rev-vdW-DF2 gives solid Au(CNtBu)(CF3) (CF3 has SMILES F[C-](F)F) (molecular crystal, space group P21/c, 8 formula units per primitive cell, an ordered model of a disordered crystal) (remark: this method missed its lab check on differences between like compounds) a ΔZPVE (solid → vapor) of -2.1 kJ mol⁻¹. rev-vdW-DF2 gives solid Ga(C8H14NO)(NMe2)2 (C8H14NO has SMILES CC([O-])=CC(C)=NC(C)C) (P21/c phase, molecular solid, 4 formula units in each primitive cell) (remark: this method missed its lab check on differences between like compounds) a ΔZPVE (solid → vapor) of -5.9 kJ mol⁻¹.